Simulation summary

Ge2SiAs (space group R-3m) by r²SCAN+rVV10 => G-modulus 36 GPa, E 86 GPa